DFT results

Calculations on ordered Zr0.25Ti0.75Te2 (#166) with r2SCAN meta-GGA yield a density of electronic states g(E) within roughly 0.4 eV on either side of the Fermi level of 0.419 states/eV per atom.